PBEsol predicts that MgGeN2 [R3m] (+1.2% biaxial strain in the (0001) plane) has a stiffness matrix element C44 of 54.73 GPa, an energy relative to the unstrained structure of 3.234 meV/atom, a direction-averaged in-plane stress σip (positive for tension) of 3.766 GPa, a VRH Poisson's ratio of 0.272, a speed of sound (longitudinal, polycrystalline) of 7.170 km s⁻¹ and a vt (polycrystal) of 4.012 km s⁻¹.
MACE-MPA-0 (machine-learned potential) gives hexagonal PtSb [#194] (in the unit cell of NiSb) a stiffness matrix element C44 of 74.79 GPa and a VRH Poisson's ratio of 0.416.